Computed values

Task: estimate the r2SCAN result for a substitutional Au impurity at the Ni site in Pt3Ni2CuAl6 (P2/m, No. 10) (on 1 of 4 sublattice sites).
Answer: density of states within about 0.4 eV of the Fermi energy 0.287 states/eV per atom

Task: estimate the PBEsol result for Cr2Co3Ni3 (Fmmm, No. 69) (remark: doubtful).
Answer: density of states within about 0.4 eV of the Fermi energy 1.205 states/eV per atom, spin polarisation near the Fermi level 61.56 %, G_VRH 138.9 GPa, Young's modulus (Voigt–Reuss–Hill average) 347.0 GPa, max. atomic spin moment ms 1.720 μB and CrNi3–CrCo3 mixing energy (Pm-3m endmembers as reference) 17.79 meV atom⁻¹

Task: estimate the r2SCAN+SOC result for a substitutional Au impurity at the Ag site (site 4 of 7) in Pd3Ag13 (Amm2, No. 38) (on 1 of 26 sublattice sites).
Answer: density of states within about 0.4 eV of the Fermi energy 0.250 states/eV per atom

Task: estimate the HISS result for a substitutional Si impurity at the In site in La3InGe (Fmmm, No. 69) (on 1 of 6 sublattice sites).
Answer: density of states within about 0.4 eV of the Fermi energy 0.608 states/eV per atom

Q: What does TM give for a neutral vanadium vacancy in UV2 (Fd-3m, No. 227) (24-atom supercell) (remark: doubtful: the cell isn't fully relaxed)?
A: The density of states within about 0.4 eV of the Fermi energy is 1.824 states/eV per atom.

Task: estimate the r2SCAN+SOC result for a neutral In self-interstitial in Sr6AgIn (C2/m, No. 12) (32-atom supercell).
Answer: density of states within about 0.4 eV of the Fermi energy 0.880 states/eV per atom

Q: What does r2SCAN+D3(BJ) give for Ba3MgO (Pm-3m, No. 221)?
A: The density of states within about 0.4 eV of the Fermi energy is 0.869 states/eV per atom.

Task: estimate the LDA result for S substituting for Se in Cu5Se2O (P21/m) (1 in 8).
Answer: density of states within about 0.4 eV of the Fermi energy 0.382 states/eV per atom

Task: estimate the PBEsol result for a substitutional Ge impurity at the Ga site in NbPt9Ga2 (P4/mmm, No. 123) (on 1 of 4 sublattice sites).
Answer: density of states within about 0.4 eV of the Fermi energy 0.413 states/eV per atom

Task: estimate the HISS result for delafossite PdCoO2.
Answer: density of states within about 0.4 eV of the Fermi energy 0.074 states/eV per atom

Task: estimate the PBEsol result for MgSc2Ru4Al (P4/mmm, No. 123).
Answer: density of states within about 0.4 eV of the Fermi energy 0.973 states/eV per atom

Q: What does r2SCAN give for MgAg5Zn (P4/mmm, No. 123)?
A: The density of states within about 0.4 eV of the Fermi energy is 0.297 states/eV per atom.